DFT results

| Formula | System | Theory | Remark | Result |
|---|---|---|---|---|
| Cl at the fcc Cu Σ13 (431)[-111] symmetric tilt boundary | segregation site: most compressed Cu, boundary area per solute atom = 0.98 nm² | r²SCAN | this method missed its lab check | segregation energy ΔE_seg from a bulk Cu substitutional site (negative if bound) -0.18 eV |
| gas-phase reaction SbH2(NEt2) → SbH + HNEt2 | - | r²SCAN-D4//PBE0-D3(BJ) | not checked against measurements | enthalpy of reaction at 298 K 63.8 kJ mol⁻¹ |
| beta-trisilicon tetranitride | Mg(Si)–O(i) pair, ground-state structure at each charge state q | r²SCAN | not checked against measurements | relaxation volume in charge state -1 with the Fermi level at the valence band maximum 12.0 Å³; relaxation volume at charge -1, Fermi level at the bottom of the conduction band 9.7 Å³ |
| hydroxylated (101) face of α-cristobalite SiO2 with 4.9 OH nm⁻² present as single silanols | band of the antisymmetric C-H stretch of CH3 bonded to C (2 modes per cell) at the reacting site after the step O-H* + Si(nPr)Cl3 → O-Si(nPr)Cl2* + HCl, cell covering 1.6 square nanometres | rev-vdW-DF2 | such values missed their lab check in r2SCAN+rVV10; the product may have lower forms | intensity-weighted average harmonic wavenumber 3008 cm^-1 |